Simulation summary

Q: What does DFT (r2SCAN) give for the (100) surface of In4GaP5 (I-4) (13.7 Å film)?
A: The ionization potential is 4.8 eV.

Q: What does DFT (r2SCAN) give for monoclinic KAuCl4(001) surface (P2_1/c, no. 14) (6.0 Å film)?
A: The ionization potential is 7.0 eV.

Q: What does DFT (r2SCAN) give for tetragonal AgTaO3(101) surface (4.8 Å film) (remark: doubtful: the cells may differ in a second way, such as a distortion that only some of them made, so their differences needn't come from the stated change)?
A: The ionization potential is 6.4 eV.

Q: What does DFT-LDA give for the (100) surface of In4GaAs5 (I-4) (9.5 Å film)?
A: The ionization potential is 4.7 eV.

Task: estimate the hybrid DFT (HSE06) result for tetragonal KLiS(100) surface (P4/nmm, no. 129) (4.3 Å film).
Answer: ionization potential 3.6 eV

Q: What does hybrid DFT (HSE06) give for rhombohedral KTaO3(11-20) surface (R-3, no. 148) (10.9 Å film)?
A: The ionization potential is 7.4 eV.

Task: estimate the DFT (PBEsol) result for alpha-Mg2C3(100) surface (13.2 Å film).
Answer: ionization potential 4.8 eV

Task: estimate the DFT (r2SCAN) result for a 2D form of rhombohedral SnSe2 (R-3m, no. 166) (2 layers).
Answer: ionization potential 6.3 eV